## InGaSb2 (R3m), Te substituting for Sb (next to 4 In), 6.25% Te
DFT-r2SCAN results
remark: doubtful
electronic density of states near the Fermi level (within about 0.4 eV): 0.109 states/eV per atom

## ordered In0.75Al0.25Sb0.75As0.25 (#47)
DFT-PBE results
electronic density of states near the Fermi level (within about 0.4 eV): 0.507 states/eV per atom

## ordered In0.5Al0.5As0.5Sb0.5 (#160)
optB88-vdW results
electronic density of states near the Fermi level (within about 0.4 eV): 0.060 states/eV per atom

## TaW2SnSe3S5 (P3m1)
DFT-r2SCAN results
electronic density of states near the Fermi level (within about 0.4 eV): 0.299 states/eV per atom

## rock-salt HfN (Fm-3m), neutral Hf vacancy, 54-atom cell
DFT-r2SCAN results
remark: doubtful
electronic density of states near the Fermi level (within about 0.4 eV): 0.236 states/eV per atom

## MoN3W2 (#187), C at the N position (next to 6 W), +2% biaxial strain in the (0001) plane, 1/12 doping
DFT-r2SCAN results
electronic density of states near the Fermi level (within about 0.4 eV): 0.341 states/eV per atom

## C3Ge2Pb (#156), neutral Ge vacancy (site 2 of 2), 24-atom host supercell
DFT-r2SCAN results
electronic density of states near the Fermi level (within about 0.4 eV): 0.268 states/eV per atom

## B20 GeRh (#198), Sb at the Ge position, site fraction 1/16
rev-vdW-DF2 results
electronic density of states near the Fermi level (within about 0.4 eV): 0.303 states/eV per atom

## PtTe (R-3m)
LDA (VWN) results
electronic density of states near the Fermi level (within about 0.4 eV): 0.468 states/eV per atom

## ordered W0.5Mo0.5Ge0.5Si1.5 (#99), Zn at the Si position (next to 4 Ge, 4 Mo, 1 Si and 1 W), 16.7% Zn doping, +2% biaxial strain in the (001) plane
DFT (LDA) results
electronic density of states near the Fermi level (within about 0.4 eV): 0.377 states/eV per atom

## GeSiZr (#22)
DFT-r2SCAN results
electronic density of states near the Fermi level (within about 0.4 eV): 0.310 states/eV per atom

## NbWS2Se2 (P3m1), In substituting for Nb, 1 in 4
DFT (LDA) results
electronic density of states near the Fermi level (within about 0.4 eV): 0.291 states/eV per atom

## NbS8W3 (#6)
rev-vdW-DF2 results
electronic density of states near the Fermi level (within about 0.4 eV): 0.391 states/eV per atom

## delta′-NTi2, C at the N position, 10% C doping
DFT-r2SCAN results
electronic density of states near the Fermi level (within about 0.4 eV): 0.446 states/eV per atom

## Si3Ta2Ti3 (#40), As at the Si position (site 3 of 3), site fraction 1/12
DFT-r2SCAN results
electronic density of states near the Fermi level (within about 0.4 eV): 0.714 states/eV per atom

## AsBiGaIn (#25), Sn at the In position, 25% Sn doping
DFT (LDA) results
electronic density of states near the Fermi level (within about 0.4 eV): 0.188 states/eV per atom

## C3Nb4 (#166), Si at the C position (site 2 of 2), site fraction 1/12
DFT-PBEsol results
electronic density of states near the Fermi level (within about 0.4 eV): 0.377 states/eV per atom

## HfSeTe (#156), Sb at the Se position, site fraction 1/9
PBE+D3(BJ) results
electronic density of states near the Fermi level (within about 0.4 eV): 0.267 states/eV per atom

## Co3Ni2Si10 (#12)
DFT-PBEsol results
electronic density of states near the Fermi level (within about 0.4 eV): 0.210 states/eV per atom

## NbO8Ti2W (#8), neutral F at an interstitial site, 36-atom host supercell
DFT-PBE results
electronic density of states near the Fermi level (within about 0.4 eV): 0.122 states/eV per atom

## Al2Co3Ir3 (#187)
DFT-PBE results
electronic density of states near the Fermi level (within about 0.4 eV): 1.275 states/eV per atom
spin polarization P close to the Fermi level: -32.95 %
highest spin magnetic moment among all atomic sites: 1.028 Bohr magnetons

## HfO5W (#6)
DFT-PBE results
electronic density of states near the Fermi level (within about 0.4 eV): 0.033 states/eV per atom

## ordered Hf1.5Zr1.5AlN (#38)
DFT-PBE results
electronic density of states near the Fermi level (within about 0.4 eV): 0.531 states/eV per atom

## Ir3O8W (#71), neutral O vacancy (site 3 of 3), 24-atom host supercell
DFT-PBE results
electronic density of states near the Fermi level (within about 0.4 eV): 0.481 states/eV per atom

## Ba2O6TaZr (#225), Sc at the Zr position, site fraction 1/4
DFT-PBE results
remark: doubtful
electronic density of states near the Fermi level (within about 0.4 eV): 0.164 states/eV per atom

## Sn3SiGe4 (P-43m), Sb substituting for Sn, 1 in 12
DFT-r2SCAN results
remark: doubtful
electronic density of states near the Fermi level (within about 0.4 eV): 0.137 states/eV per atom

## ordered Sn0.5Si1.5GeC (#25), (001) biaxial strain ε∥ = +3%, ordered-cell indexing
DFT-r2SCAN results
electronic density of states near the Fermi level (within about 0.4 eV): 0.214 states/eV per atom

## V5B2Si (I4/mcm), Nb substituting for V (14-fold site), 5% Nb
DFT-r2SCAN results
electronic density of states near the Fermi level (within about 0.4 eV): 0.441 states/eV per atom

## CuLaSb2 (#129), neutral La vacancy, 32-atom host supercell
DFT-PBEsol results
electronic density of states near the Fermi level (within about 0.4 eV): 0.373 states/eV per atom

## HfTaNbC3 (I4mm)
DFT-PBEsol results
electronic density of states near the Fermi level (within about 0.4 eV): 0.312 states/eV per atom

## AlAsIn2P2 (#164)
optB88-vdW results
electronic density of states near the Fermi level (within about 0.4 eV): 0.392 states/eV per atom

## CsO6Os2 (#141), neutral Cs vacancy, 36-atom host supercell
SCAN results
remark: doubtful: the average over energy may be far from the value at the Fermi level itself, and can even change the other way
electronic density of states near the Fermi level (within about 0.4 eV): 0.595 states/eV per atom